r2SCAN+rVV10 run on clean (100) surface of TiC, surface Ti atom (bonded to 5 C; 0.1 Å below the surface's top heavy atom; one of 13 alike) finished: shortest bond length Ti-C = 2.08 Å, longest bond length Ti-C = 2.16 Å